| crystal | space group | system | method | mean NN distance [angstrom] | film thickness t from the outermost nuclear positions [angstrom] | minimum atomic pair distance r<sub>min</sub> [angstrom] |
|---|---|---|---|---|---|---|
| Ca3 In1 N3 | Cmcm | (001) surface, 5.0 Å thick | HSE06 hybrid DFT | 2.198 | 2.917 | 2.124 |
| Hf5 In1 | P4/mmm | (110) surface, 8.8 Å thick | r2SCAN meta-GGA | 3.008 | 6.806 | 2.978 |